Simulation summary

Measurements on CrS (monoclinic, C2/c) find an ordered moment of 3.4 μB (for Cr, neutron diffraction). Within r2SCAN+SOC, CrS (chromium(II) sulfide) (space group #194) (remark: not the ground state) is found to have a DOS within ~0.2 eV of E_F of 0.410 states/eV per atom, a largest on-site spin moment of 3.831 Bohr magnetons and a maximum on-site orbital magnetic moment (absolute value) of 0.018 Bohr magnetons.
Within PBEsol, CoCuAl₂ intermetallic (space group #139) (-2% [110] uniaxial strain) is found to have a DOS within ~0.2 eV of E_F of 0.476 states/eV per atom, a strain-induced change in total energy of 2.148 meV atom⁻¹ and a uniaxial stress (+ tensile, − compressive) of -2.721 GPa.
Co₇Pd intermetallic (space group #187) (under biaxial strain of +0.5% in the (101̄0) plane) was studied in PBEsol, where its volume equals 11.1 Å3/atom.
NaAlTe2 (space group I-42d) was studied in MN12-SX, where its theoretical E_g^dir equals 3.095 eV.